Computed values

1. S vacancy with added N near the interface of amorphous HfO2 on monolayer MoS2, within 1L MoS2, 1.5 Å away from interface no. 1: r2SCAN+rVV10 (remark: one site in one model; shallow levels aren't counted) stable charge with the Fermi level at the VBM of monolayer MoS2 1 e, stable charge with the Fermi level at the CBM of monolayer MoS2 -1 e
2. onefold-coordinated O atom bonded to a single Si near the interface of amorphous SiO2 on monolayer MoS2, at a depth of 2.4 Å in amorphous SiO2 from interface 2: HISS (remark: one site in one model; shallow levels aren't counted) stable charge with the Fermi level at the VBM of monolayer MoS2 0.00 e, stable charge with the Fermi level at the CBM of monolayer MoS2 -1 e